formula & space group & case & functional & remark & result \\
\hline
amorphous gallium-zinc oxide (1:2 Ga:Zn) & - & Zn atom (bonded to 4 O; 1.84 Å from the defect) at an O vacancy (charge +2; the missing O was bonded to 1 Ga and 2 Zn; nearest metals Zn at 1.8 Å, Ga at 1.9 Å, Zn at 2.2 Å, Ga at 3.1 Å and Zn at 3.4 Å) & HSE06 on r2SCAN geometries & such values missed their lab check; a learned potential made the glass; includes a lasting rearrangement of the glass & C_Q (e²qQ/h) of ⁶⁷Zn 14.0 MHz \\
the reaction cyclo[CH(Si)CHCHCHCH]* → (Cp)* + Si* on Co/Si-terminated CoSi2(110) & - & - & harmonic transition-state theory on r2SCAN+rVV10//rev-vdW-DF2 & the same calculation in rev-vdW-DF2 missed its lab check on barriers & log10(k1/s⁻¹), forward step, T = 200 °C 4.1; log10(k1/s⁻¹), forward step, T = 300 °C 5.6; log10(k1/s⁻¹), forward step, T = 400 °C 6.7; log10 of the site-normalized backward rate constant in s⁻¹ at unit coverages, 300 °C 6.7 \\
wurtzite gallium mononitride & - & fluorine-calcium pair (Fᵢ–Ca_Ga), lowest formation energy configuration for each q & HSE06 & not checked against measurements & ΔEf (q = -2, EF = E_VBM) at a hydrostatic volume change ΔV/V0 = -1.5% 363 meV; ΔEf (q = -2, EF = E_VBM) at a hydrostatic volume change ΔV/V0 = +1.5% -357 meV; formation enthalpy change of the defect in charge state -2 with -2% equibiaxial strain in the (001) plane, Fermi energy at the valence-band edge 673 meV; formation enthalpy change of the defect in charge state -2 with +2% equibiaxial strain in the (001) plane, Fermi energy at the valence-band edge -982 meV; strain-induced shift in formation energy for the lowest-energy defect orientation, uniaxial stress along [100], -1% strain, q = -2, EF = E_VBM 24 meV; strain-induced shift in formation energy for the lowest-energy defect orientation, uniaxial stress along [100], +1% strain, q = -2, EF = E_VBM -202 meV \\
β-Si₃N₄(0001) surface terminated with 6.0 NH₂ and 6.0 NH per nm² & - & band of the N-H stretch of hydrogen-bonded NH bonded to two B and Si (one mode per cell) at the reacting site after the step N-H* + B2H6 → N-B2H5* + H2, cell area 1.5 nm² & PBEsol & not checked against measurements; the product may have lower forms; rough, from few k-points & in-plane IR intensity per cell (x + y) 1600 km/mol \\
water-induced Si–O bond scission in aqueous Si(OH)F₂-OSiH₃ (a molecular model of SiO₂) & - & neat H₂O, associative path, 2 added explicit H₂O & r2SCAN-D4/SMD//B3LYP-D4 & this method missed its lab check & ΔG of the reactant complex vs. separated reactants (25 °C) 4.5 kJ/mol; ΔG‡(TS1) vs. separated reactants (Si–O formation + H transfer, 25 °C) 49.3 kJ/mol; Gibbs free energy of the first intermediate (adduct) relative to the separated reactants at 25 °C 23.9 kJ/mol; relative Gibbs energy of TS2 (hydrogen transfer, 25 °C, separated reactants as zero) 29.3 kJ/mol; free energy of intermediate 2 (an adduct) with respect to the isolated reactants at 25 °C 30.9 kJ/mol; Gibbs energy ΔG of the Si–O bond-breaking transition state TS3 at 25 °C referenced to infinitely separated reactants 38.1 kJ/mol \\
bare W(110) & - & band of the symmetric Mo-F stretch of F bonded to Mo and W (mixed with the W-F stretch of F bonded to Mo and W; one mode per cell) at the reacting site after the step MoF6 → MoF5* + F*, 1.1 nm² cell & rev-vdW-DF2 & the product may have lower forms & mean bond length ⟨r⟩ of the stretching bonds 2.057 angstrom \\
amorphous indium-gallium oxide (1:1 In:Ga) & - & O atom (of a hydroxyl; neighbours Ga at 1.87 Å (which has 4 O), Ga at 1.88 Å (4 O); H at 1.014 Å; 1.01 Å from the defect) at interstitial H (charge +1; as a hydroxyl; nearest metals Ga at 2.3 Å, Ga at 2.4 Å, Ga at 2.7 Å, Ga at 2.8 Å and In at 2.9 Å), broadening width 1 eV, energies corrected to reproduce the experimental peak in ZnO & r2SCAN with a full core hole & such values missed their lab check; a learned potential made the glass & O K-edge onset energy (σ = 0.25 Mb) 534.24 eV; intensity-weighted mean energy of the O K-edge absorption (528–548 eV) 539.84 eV; O K-edge absorption peak energy (single peak) 539.0 eV \\
surface step Ti(CH₃)Cl* → TiCl* + CH₃* on silicon/titanium-terminated C54-TiSi₂(131), cell axes a < b < c & - & - & harmonic transition-state theory on optB88-vdW//rev-vdW-DF2 & the same calculation in rev-vdW-DF2 missed its lab check on barriers; the surface itself rearranges & log10(k1/s⁻¹), forward step, T = 200 °C 0.9; log10(k1/s⁻¹), forward step, T = 300 °C 3.1; log10(k1/s⁻¹), forward step, T = 400 °C 4.7; log10 of the site-normalized backward rate constant in s⁻¹ at unit coverages, 300 °C 10.9 \\
orthorhombic silicon carbodiimide nitride & Aea2, #41 & substitutional erbium impurity at the carbon site & G0W0 from r2SCAN + r2SCAN relaxation energies & an unsure finite-size correction; the host's gap may be too narrow; a doubtful quasiparticle; not converged with the cell's size; not checked against measurements; 4f levels left out & (3+/2+) defect level above the top of the valence band 1.64 eV \\
gaseous Co(CO)2(NO)(thf) & - & name: dicarbonyl(nitrosyl)(tetrahydrofuran)cobalt & G0W0@ωB97X-D3(BJ)//ωB97X-D3(BJ) & not checked against measurements; spin-contaminated & ionisation energy of occupied level 19, counted from the highest, degenerate levels grouped 15.2 eV; ionisation energy of occupied level 20, counted from the highest, degenerate levels grouped 15.3 eV; ionisation energy of occupied level 21, counted from the highest, degenerate levels grouped 15.5 eV; ionisation energy of occupied level 22, counted from the highest, degenerate levels grouped 15.8 eV; ionisation energy of occupied level 23, counted from the highest, degenerate levels grouped 15.9 eV; ionisation energy of occupied level 24, counted from the highest, degenerate levels grouped 16.3 eV \\
CuAu-I ordered InGaAs2 & P-4m2 & Si on In's site next to interstitial H, In and Ga in alternate (001) planes (the real alloy is mostly random), charge 0, Cs symmetry, local vibrational mode: the 2nd highest of 5, a bend or wag of H across its bond to Si & PBEsol at r2SCAN's lattice & - & harmonic vibrational frequency (64-site supercell, single k-point) 830 1/cm \\
4H-carborundum & P6₃mc, #186 & silicon-boron pair (Si_C–B_C), 4H polytype, charge 0, spin 1/2, on the quasi-cubic site of C and the quasi-cubic site of C, about C1 symmetry, nucleus: B with 4 Si at 1.92 to 1.98 Å, part of the defect and with the most spin & r2SCAN on HSE06 geometries & - & ¹¹B nuclear quadrupole coupling eQV_zz/h 1.36 MHz; local spin population from Voronoi analysis 0.224 electrons \\
a free-standing (111) film of 6 cation layers cut from polar orthorhombic (Pca21) Hf0.5Zr0.5O2 & - & polar axis c, Hf and Zr in alternate planes, with 1 × (OH⁻ added on the positive face and H⁺ added on the negative face), doped with 2 N for O and 1 O vacancy per 45 Å² cell, dopants in the outermost cation layer at the polarization's positive face & LDA on r2SCAN+rVV10 geometries & not checked against measurements; includes a lasting rearrangement of the host; sensitive to the arrangement of H & change in E_vac(positive polar face) − E_vac(negative polar face) due to doping -0.31 eV \\
Re diffusion along the coincidence interface between Rh (111) and the Al-terminated (0001) face of α-Al₂O₃ & - & periodic interface cell with 3:1 surface cells, 30° between the lattices, Al₂O₃ strain -2.2% × -2.2% & PBEsol & the same calculation in r2SCAN missed its lab check; an idealized interface; the cell's two interfaces act on each other across the thin layer & activation energy for diffusion along [1̄01] (including any defect formation energy) 3.99 eV; activation energy for diffusion along [12̄1] (including any defect formation energy) 3.99 eV \\
bare Ni(111) & - & ordered monolayer of the sulfonic acid C6H6O3S (R-SO3H → RSO3* + ½ H2, R = phenyl), 3.85 molecules per nm², 2 per cell & r2SCAN+rVV10 on rev-vdW-DF2 geometries & this kind of calculation missed its lab check; such changes were mostly too negative & ΔΦ -1.76 eV \\
Br/Si₀.₅Ge₀.₅(100)-p(2×2) (buckled dimers) at 9.8 Br nm⁻², from the clean surface & - & reaction 1/2 Br2(g) → Br(surface), 1.23 nm² surface cell & (RPA+rSE)@PBEsol//r2SCAN+rVV10 & r2SCAN+rVV10 missed its lab check on metals; a rebuilt layer, which a real surface needn't reach; one random arrangement of the alloy & ΔEr averaged over coverage from 0 to this value -1.75 eV \\
Al(111) (clean surface) & - & N atom (in NH; bonded to H, and to 3 Al of the surface) of the adsorbed product of the step NH2* → NH* + H* (earlier: NH2 is adsorbed alone), surface coverage 0.91 nm⁻² & PBEsol ΔSCF on r2SCAN+rVV10 geometries & not checked against measurements; the product may have lower forms & shift in N 1s core ionisation energy (binding energy plus adsorbate-free surface work function) relative to nitrogen attached to 3 H in NH₃ gas -3.77 eV \\
orthorhombic hafnium(IV) oxide & Pca2₁, #29 & titanium-strontium pair (Ti_Hf–Sr_Hf), lowest formation energy configuration for each q & HSE06 & the pair may not be bound; the supercell may bias an open shell's anisotropy; not checked against measurements & min eig(Pij), elastic dipole tensor, q = -4, EF − E_VBM = 0 (positive for expansion) 17.3 eV; middle eigenvalue of the elastic dipole tensor, charge state -4, EF at the valence band maximum (positive for lattice expansion) 30.0 eV; highest principal component of the elastic dipole tensor, P_max (charge state -4, Fermi level at the valence band maximum, positive for expansion of the host) 36.4 eV \\
the (100) surface of body-centred tetragonal (P42/mnm) ZnO & - & with water at a chemical potential of -1.0 eV from a free molecule's energy at 0 K, lowest termination found & r2SCAN+rVV10 & not checked against measurements & water areal density 5.6 H2O per nm² \\
[Sn(C₃H₂O₄)₂]²⁻(aq) & - & seesaw, singlet, ligand bound by 4 carboxyl O; ligand, in any protonation state: malonate & B3LYP-D4/C-PCM with no outer waters & - & vibrational ZPE 282.0 kJ/mol; number of atoms coordinated to Sn 4 \\
grain-boundary diffusion of P along the (202̄1)[12̄10] symmetric tilt boundary of hcp Ru & - & - & r2SCAN & this method missed its lab check & P_Ru–V_Ru pair migration barrier along [12̄10] 1.30 eV; P_Ru–V_Ru pair migration barrier along [101̄4̄] 2.84 eV; P interstitial(cy) migration barrier along [12̄10] 1.24 eV; P interstitial(cy) migration barrier along [101̄4̄] 3.67 eV \\
gaseous SnH2(NMe2) & - & name: (dimethylamido)dihydridotin & ωB97M-V//ωB97X-D3(BJ) & spin-contaminated & contribution of nitrogen 2p atomic orbitals to the molecular orbital that loses an electron on vertical ionization 47 %; contribution of tin 5p atomic orbitals to the molecular orbital that loses an electron on vertical ionization 26 %; contribution of hydrogen 1s atomic orbitals to the molecular orbital that loses an electron on vertical ionization 16 %; contribution of tin 5s atomic orbitals to the molecular orbital that loses an electron on vertical ionization 8 % \\
fluorinated α-Al2O3(0001), with 15.3 bridging F per nm² & - & recoil ejection of AlF3 from the surface, kick along the outward normal to the group AlF3 as a whole with ligands that it shared with its neighbours, which has 3 Al-O and 3 F-Al bonds to the surface and whose Al lies 0.84 Å below the highest atom, 1.37 nm² cell at 0 K & r2SCAN & not checked against measurements & frozen-fragment dissociation energy for loss of neutral AlF₃ 9.10 eV \\
gaseous B(OH)3 & - & name: trihydroxyborane & binary-encounter-Bethe (BEB) theory on G0W0 levels//ωB97X-D3(BJ) & not checked against measurements & total electron-impact ionization cross section at 200 eV 6.35 Å²; total electron-impact ionization cross section at 500 eV 3.98 Å²; total electron-impact ionization cross section at 1000 eV 2.48 Å² \\
BN & F-43m & Er on B's site & r2SCAN with HSE06 band edges & - & max. stable charge state q 1 e; lowest stable charge state 0.00 e \\
GeSe₂ glass & - & reaction Ge-Se + H2S → Ge-SH + H-Se of one molecule with one Ge-Se bond, single typical site: bond length 2.39 Å, Ge under attack with 4 Se neighbors, departing Se with 2 Ge neighbors and a bond angle of 80° & rev-vdW-DF2 on r2SCAN+rVV10 geometries & not checked against measurements; a learned potential made the glass & energy of the pre-reaction complex relative to the gas-phase molecule and the bare glass 0.30 eV \\
amorphous gallium-zinc oxide (1:5 Ga:Zn) & - & O atom (bonded to 1 Ga and 3 Zn; 2.94 Å from the defect) at interstitial H (charge +1; as a hydroxyl; nearest metals Zn at 2.5 Å, Zn at 2.5 Å, Zn at 2.6 Å, Zn at 2.8 Å and Zn at 2.9 Å) & r2SCAN & such values missed their lab check; a learned potential made the glass; includes a lasting rearrangement of the glass & ¹⁷O quadrupole coupling C_Q (eQV_zz/h) -3.09 MHz; electric field gradient asymmetry parameter 0.25 \\
scission of SiH₃N(CH₃)₂* into N(CH₃)₂* and SiH₃* on Si-terminated MoSi₂ (112) in its tetragonal form, precovered with 8.1 Cl atoms per nm² & - & surface cell area 1.24 nm² & r2SCAN+rVV10//rev-vdW-DF2 & the same calculation in rev-vdW-DF2 missed its lab check on clean surfaces' barriers; the surface itself rearranges; the layer has a lower arrangement that the search missed; the layer rearranges into a higher form than its reference, and a lower one may exist; may include a further rebuilding of the surface & forward activation barrier from the adsorbed reactant 3.45 eV \\
amorphous Ga2O3 & - & O atom (bonded to 3 Ga; 2.85 Å from the defect) at interstitial H (charge -1; as a hydroxyl; nearest metals Ga at 2.4 Å, Ga at 2.5 Å, Ga at 2.7 Å, Ga at 3.3 Å and Ga at 3.3 Å) & HSE06 on r2SCAN geometries & such values missed their lab check; a learned potential made the glass; metals trap two of the electrons; includes a lasting rearrangement of the glass & ¹⁷O quadrupole coupling C_Q (eQV_zz/h) 6.53 MHz \\
Al₂SiO₅ glass & - & reaction Al-O + NH3 → Al-NH2 + H-O of one molecule with one Al-O bond, at one 1.72 Å bond picked for a low transition state and for a low product, with the attacked Al bonded to 4 O, and the leaving O to 2 Al at an angle of 169° to the bond, with the molecule beside it, before it reacts & r2SCAN+rVV10 & a learned potential made the glass; other bonds change too & Bader charge on Al at the site of attack 2.50 e; Bader charge on the leaving O atom -1.63 e; net Bader charge on the reacting molecule's N -1.39 e; Bader effective charge of the H atom that undergoes transfer 0.44 e \\
a-Al₂O₃ on a-InGaZn₄O₇ & - & added Zn atom (bonded to 4 O at 1.92 to 2.11 Å; 2.1 Å into the amorphous Al2O3 from the interface) at Zn on Al's site (charge -1; 2.1 Å into the amorphous Al2O3 from the interface) in a stack & r2SCAN ΔSCF on HSE06 geometries & atoms' shifts narrowly missed their lab check; one small model of the interface; includes this model's interface dipole & ΔEB(Zn 2p) referenced to the average line position inside the a-InGaZn₄O₇ layer without the defect -0.27 eV \\
vapor-phase conversion of SnCl₄ and BBr₃ into SnBrCl₃ and BBr₂Cl by exchange of ligands & - & - & r2SCAN-D4//ωB97X-D3(BJ) & not checked against measurements & ΔH of reaction at 298 K -25.2 kJ/mol \\